- surface species Al(C2H5)2(pentane-2,4-dionato) on aluminum/iridium-terminated IrAl(110), acac: acetylacetonate: rev-vdW-DF2 (remark: this method missed its lab check; a bond is so stretched that an adsorbate may be little more than its pieces) binding energy to the surface (negative if bound) -1.98 eV, reaction energy to form it from solid aluminum and gaseous CH4, H2O and H2 4.25 eV
- SiH2(NHtBu)2 adsorbed on bare Si(100), with buckled dimers (p(2×2)), coverage 0.42 per nm², intact: rev-vdW-DF2//r2SCAN+rVV10 (remark: the same calculation in r2SCAN+rVV10 missed its lab check; at best metastable, as a reacted form is lower in r2SCAN+rVV10) ΔE_ads (negative means binding) -1.72 eV
- atomic F adsorbed on fluorinated monoclinic HfO2(-111), with 18.3 F per nm², at an adsorbate coverage of 0.76 per square nanometre: RPBE-D3//r2SCAN+rVV10 (remark: not checked against measurements; the surface is metastable, as it has a lower form; a bond of the surface opens) ΔE_ads (negative means binding) -2.37 eV, adsorption energy with respect to 1/2 F2(g) -1.39 eV
- atomic fluorine adsorbed on NiSi(111) exposing both Ni and Si atoms: rev-vdW-DF2 (remark: this method missed its lab check) binding energy to the surface (negative if bound) -5.65 eV, energy of formation from HF(g) and H2(g) -1.76 eV